DFT results

r2SCAN+U gives a random solid solution of LaV₀.₈₇₅Ti₀.₁₂₅O₃ [Pnma] an average first-neighbour V–O interatomic distance of 2.02 Å and an average first-neighbour Ti–O interatomic distance of 1.96 Å.

r2SCAN gives a (10-10) slab of GaZn₃GdBaO₇ [P6₃mc] (outermost layer half a plane of O, subsurface BaGdZn) an outward relaxation of surface O atoms relative to the slab center of -0.25 Å.

HSE06 gives the (112) surface of Ag2ZnSiTe4 [I-4] (ending in Te over Ag2ZnSi, from the bulk band edges) a conduction band minimum below the vacuum level of 4.67 eV.

HSE06 predicts that the (10-11) surface of Ti2Ru3As2 [R3m] (ending in Ti over Ru, As, Ru, Ti and Ru, from the bulk band edges) has an IP of 3.25 eV.

r2SCAN+rVV10 gives Sn2TeBr2 [R-3m] an E_exf per unit area of 12.6 meV/Å², an exfoliation energy of 42 meV/atom, an exfoliation energy for a more favorable stacking order of 12.9 meV/Å² and a single-layer ionization energy (IE) of 5.96 eV.

r2SCAN+U gives a (10-10) slab of NbCrBa₂O₆ [P6₃/mmc] (outermost layer 2 O, subsurface half a plane of Ba₂Cr₄O₂ and 4 O) an ESS − EV (filled surface states) of 0.66 eV and a mean of the two principal surface stresses (tension positive) of 0.2 N/m.

r2SCAN predicts that a (31-2) slab of ZnMg₄O₅ [C2/m] (outermost layer ZnMg4O5, subsurface ZnMg4O5, from the bulk band edges) has an IP of 5.22 eV.

r2SCAN with HSE06 band edges predicts that S on Cl's site in Pb2NbO2(SeO3)2Cl [P21] (in the growth that favours it most) (remark: further charges may be stable) has a formation energy E_f of the defect with charge +3 for a Fermi level at the top of the valence band of -0.23 eV, a formation energy E_f of the defect with charge +2 for a Fermi level at the top of the valence band of 1.28 eV, a formation energy E_f of the defect with charge +1 for a Fermi level at the top of the valence band of 2.91 eV, a formation energy E_f of the defect with charge 0 for a Fermi level at the top of the valence band of 4.16 eV and a formation energy E_f of the defect with charge -1 for a Fermi level at the top of the valence band of 5.67 eV.

r2SCAN+rVV10 predicts that a (0001) slab of GeAs₄Te₇ [P-3m1] (outermost layer Te, subsurface As, Te and As and, on the other side, outermost layer Te, subsurface As, Te and Ge) has an avg. surface energy γs of 0.18 J/m2, an E_cleav of 21.9 meV/Å² and an average of the principal surface stresses (mean of both faces, tension positive) of 0.4 N/m.

r2SCAN with HSE06 band edges gives the point defect Sb_Sn in wurtz-stannite SnCdLi₂S₄ (under the most favorable growth conditions for the defect) a formation energy E_f of the defect with charge +1 for a Fermi level at the top of the valence band of -1.25 eV, a formation energy E_f of the defect with charge 0 for a Fermi level at the top of the valence band of 0.76 eV and a formation energy E_f of the defect with charge -1 for a Fermi level at the top of the valence band of 2.89 eV.

r2SCAN predicts that the point defect V_Sn (q = 0) in gamma-SnCu₃ (Sn-rich growth conditions) (remark: Another defect let the crystal relax to a form that is 14 meV per atom lower, so the crystal is unstable at 0 K, and these numbers are for the undistorted form) has a formation energy E_f of -0.73 eV.

HSE06 predicts that the (100) surface of MgCdSe2 [P-4m2] (ending in MgSe over CdSe, from the bulk band edges) has an IP of 6.42 eV.